Simulation summary

| Compound | Symmetry | Method | Plasma frequency [eV] | Rms Fermi velocity [×10⁵ m/s] | Resistivity times mean free path [×10⁻¹⁶ Ω m²] | Lowest plasma frequency [eV] | Highest plasma frequency [eV] | Resistivity times mean free path along best axis [×10⁻¹⁶ Ω m²] |
|---|---|---|---|---|---|---|---|---|
| Al$_{2}$InAg$_{9}$ | P4/mmm, #123 | r²SCAN | 7.84 | 12.0 | 9.97 | 7.69 | 7.91 | 9.84 |
| Sc$_{2}$SbTe | R$\bar{3}$m, #166 | r2SCAN+rVV10 | 4.09 | 5.60 | 17.2 | 3.88 | 4.19 | 16.6 |